According to CCSD(T)//ωB97X-D3(BJ), the reaction CH2F(g) + e⁻ → CH2⁺(g) + F(g) + 2e⁻ (remark: not checked against measurements) has a thermodynamic energy threshold E_thr at 0 K of 15.42 eV.
At the ωB97M-V//ωB97X-D3(BJ) level, dissociative electron capture by gaseous NH2I to give NH2⁻ and atomic iodine (remark: not checked against measurements) shows a thermodynamic energy threshold E_thr at 0 K of 1.09 eV.
According to r²SCAN-D4//ωB97X-D3(BJ), the electron-induced dipolar dissociation of gaseous VH2 into H⁻ and VH⁺ (remark: not checked against measurements) has a thermodynamic energy threshold E_thr at 0 K of 8.97 eV.
According to r²SCAN-D4//ωB97X-D3(BJ), the gas-phase dissociative ionization e⁻ + Ru(CO)2(PH3) → Ru(CO)(PH3) + CO⁺ + 2 e⁻ (remark: not checked against measurements; a ground state's spin is unsure) has a thermodynamic energy threshold E_thr at 0 K of 15.97 eV.
At the r²SCAN-D4//ωB97X-D3(BJ) level, the gas-phase ion-pair formation e⁻ + MgH(OiPr) → Mg(OiPr)⁺ (rearranged) + H⁻ + e⁻ (remark: not checked against measurements) shows a thermodynamic energy threshold E_thr at 0 K of 9.27 eV.
At the B2GP-PLYP-D3(BJ)//ωB97X-D3(BJ) level, the gas-phase electron-impact dissociative ionization Mo(OH)4 + e⁻ → OH⁺ + Mo(OH)3 + 2e⁻ (remark: not checked against measurements) shows a thermodynamic energy threshold E_thr at 0 K of 16.55 eV.
At the B2GP-PLYP-D3(BJ)//ωB97X-D3(BJ) level, dissociative electron attachment to gas-phase PS yielding S⁻ and P (remark: not checked against measurements) shows a thermodynamic energy threshold E_thr at 0 K of 2.38 eV.
According to ωB97M-V//ωB97X-D3(BJ), the gas-phase dissociative electron attachment e⁻ + PPhCl2 → PPhCl + Cl⁻ (remark: not checked against measurements) has a thermodynamic energy threshold E_thr at 0 K of -0.25 eV.
According to CCSD(T)//ωB97X-D3(BJ), the dissociative attachment process e + GeCl(NH2) → Cl⁻ + Ge(NH2) in the gas phase (remark: not checked against measurements) has a thermodynamic energy threshold E_thr at 0 K of 0.62 eV.
At the r²SCAN-D4//ωB97X-D3(BJ) level, dissociative electron capture by gaseous GeH2(CF3) to give GeH(CF3)⁻ and atomic hydrogen (remark: not checked against measurements) shows a thermodynamic energy threshold E_thr at 0 K of 0.57 eV.
At the PBE0-D3(BJ)//ωB97X-D3(BJ) level, the gas-phase dissociative ionization e⁻ + SnMe3(acac) → SnMe2(acac)⁺ + CH3 + 2 e⁻ (acac: acetylacetonato) (remark: not checked against measurements) shows a thermodynamic energy threshold E_thr at 0 K of 7.61 eV.
According to CCSD(T)//ωB97X-D3(BJ), the reaction WF5Cl(g) + e⁻ → WF5⁺(g) + Cl(g) + 2e⁻ (remark: not checked against measurements; some of this molecule's thresholds have a large triples correction) has a thermodynamic energy threshold E_thr at 0 K of 12.32 eV.
According to PBE0-D3(BJ)//ωB97X-D3(BJ), the gas-phase dissociative electron attachment e⁻ + Si(iBu)F2 → SiF2 + iBu⁻ (remark: not checked against measurements) has a thermodynamic energy threshold E_thr at 0 K of 1.86 eV.
According to ωB97M-V//ωB97X-D3(BJ), the electron-induced dipolar dissociation of gaseous MoO2Cl into O⁻ and MoOCl⁺ (remark: not checked against measurements; unsure, as CCSD(T) disagrees) has a thermodynamic energy threshold E_thr at 0 K of 12.84 eV.
According to PBE0-D3(BJ)//ωB97X-D3(BJ), the gas-phase dissociative ionization e⁻ + GeMe(NMe2) → Ge(NMe2) + CH3⁺ + 2 e⁻ (remark: not checked against measurements) has a thermodynamic energy threshold E_thr at 0 K of 12.63 eV.
At the CCSD(T)//ωB97X-D3(BJ) level, the electron-induced dipolar dissociation of gaseous PH2Cl into Cl⁻ and PH2⁺ (remark: not checked against measurements) shows a thermodynamic energy threshold E_thr at 0 K of 9.51 eV.
At the ωB97M-V//ωB97X-D3(BJ) level, the reaction TiOI(g) + e⁻ → TiO⁺(g) + I(g) + 2e⁻ (remark: not checked against measurements) shows a thermodynamic energy threshold E_thr at 0 K of 10.06 eV.
At the CCSD(T)//ωB97X-D3(BJ) level, the gas-phase dissociative electron attachment e⁻ + HfHCl3 → HfCl3⁻ + H (remark: not checked against measurements) shows a thermodynamic energy threshold E_thr at 0 K of 1.81 eV.
At the B2GP-PLYP-D3(BJ)//ωB97X-D3(BJ) level, the gas-phase dissociative ionization e⁻ + AlMe(SiH3) → AlMe + SiH3⁺ + 2 e⁻ (remark: not checked against measurements) shows a thermodynamic energy threshold E_thr at 0 K of 9.48 eV.
At the ωB97M-V//ωB97X-D3(BJ) level, the gas-phase dissociative ionization e⁻ + n-C3F7I → CF3CF2CFI + F⁺ + 2 e⁻ (parent molecule: heptafluoro-1-iodopropane) shows a thermodynamic energy threshold E_thr at 0 K of 22.27 eV.
According to ωB97M-V//ωB97X-D3(BJ), the gas-phase ion-pair formation e⁻ + TiF3(NMe2) → TiF3⁻ + NMe2⁺ + e⁻ (remark: not checked against measurements; a ground state's spin is unsure; the ion is taken intact, though it has a lower isomer) has a thermodynamic energy threshold E_thr at 0 K of 10.77 eV.
At the PBE0-D3(BJ)//ωB97X-D3(BJ) level, the reaction CH2ClI(g) + e⁻ → CHClI⁺(g) + H(g) + 2e⁻ shows a thermodynamic energy threshold E_thr at 0 K of 11.95 eV.
At the ωB97M-V//ωB97X-D3(BJ) level, the gas-phase dissociative ionization e⁻ + SiMe3(NMe2) → SiMe2(NMe2)⁺ + CH3 + 2 e⁻ (remark: not checked against measurements) shows a thermodynamic energy threshold E_thr at 0 K of 9.25 eV.
According to r²SCAN-D4//ωB97X-D3(BJ), the gas-phase dissociative electron attachment e⁻ + CuCl(CNMe) → CuCl + CNMe⁻ (as loosely held pieces) (CNMe: methyl isocyanide) (remark: not checked against measurements) has a thermodynamic energy threshold E_thr at 0 K of 2.77 eV.